Task: estimate the one-shot HSE06 on r2SCAN+rVV10 orbitals and geometries result for a freestanding (011)-oriented ZrO2 thin film 8 cation layers thick, cut from the ferroelectric orthorhombic Pca2_1 phase (polar axis c, at -1.5% biaxial strain, bare) (remark: not checked against measurements; includes the effect of the field from its faces' net charge; it may have no barrier to the lower form; only metastable).
Answer: surface excess energy per unit area, averaged over both sides and referenced to the equally strained crystal 1.718 J/m^2 and energy relative to the unstrained bulk monoclinic (P21/c) phase 569.0 meV per cation

Task: estimate the LDA on r2SCAN+rVV10 geometries result for a free-standing (101) film of 8 cation layers cut from polar orthorhombic (Pca21) Hf0.5Zr0.5O2 (polar axis c, Hf and Zr in alternate planes, with 3 NH3 taken up on each face per 37 Å² cell) (remark: not checked against measurements; includes the effect of the field from its faces' net charge; it may have no barrier to the lower form; only metastable).
Answer: surface excess energy per unit area relative to the parent crystal and gaseous NH3 at 0 K, averaged over both sides 0.278 J/m^2 and excess energy over the bulk monoclinic (P21/c) polymorph and free NH3 molecules at 0 K 123.3 meV per cation

Q: What does HSE06 on r2SCAN+rVV10 geometries give for an unsupported (001) nanosheet comprising 6 cationic layers of t-HfO2 (P42/nmc) (indexed on a 3.6 × 3.6 × 5.2 Å cell, with 1 HCl taken up on each face per 25 Å² cell) (remark: not checked against measurements; the film left that phase as it relaxed, and what it became depends on the search)?
A: The surface excess energy per unit area relative to the parent crystal and gaseous HCl at 0 K, averaged over both sides is 0.049 J/m^2.